Ni6MnHf [No. 123] by DFT (r2SCAN) => states at the Fermi level 0.53 per eV per atom
Cu2PdZr [No. 63] by DFT (r2SCAN) => formation energy -0.37 eV/atom
Am2BaFr2O7 [No. 139] by r2SCAN shifted to the HSE06 gap => refractive index at long wavelengths 2.14, electronic permittivity 4.58, refractive index at 589 nm 2.24, birefringence at long wavelengths 0.067, birefringence at 589 nm 0.052, Abbe number 12
Sr(BF4)2 [C2/m] by DFT (r2SCAN) => energy above hull 28 meV/atom, cohesive energy 5.38 eV/atom, density 3.33 g/cm³
orthorhombic TiGdO3 by r2SCAN+U shifted to the HSE06 gap => calculated onset above band gap 0.23 eV, onset of direct absorption at 10 per μm 2.39 eV, direct absorption at 589 nm 0.0070 per μm, efficiency of an ideal solar cell 0.5 μm thick by direct absorption 14.6 %
EuC2 [I4/mmm] by DFT (r2SCAN) => field gradient Vzz (Eu) -12.7 ×10²¹ V/m², field gradient's asymmetry (Eu) 0.00, quadrupole coupling size (Eu) 276 MHz, highest NQR line (Eu) 82.9 MHz, field gradient Vzz (C) -6.80 ×10²¹ V/m², field gradient's asymmetry (C) 0.00
InMgBa [No. 62] by DFT (r2SCAN) => nearest neighbours (Mg–In) 3.06 Å, nearest neighbours (Ba–Mg) 3.61 Å
SnGa2Ir2RhY3 [No. 38], 193Ir Mössbauer parameters by DFT (r2SCAN) => isomer shift against Ir metal (Ir) 1.50 mm/s